First-principles data

| Compound | Symmetry | Case | Method | Energy in LDA above the mixture of its competing phases [meV per atom] |
|---|---|---|---|---|
| MnHf3N3 | P4/mmm | compare: mixture | LDA against the same mixture | 24 |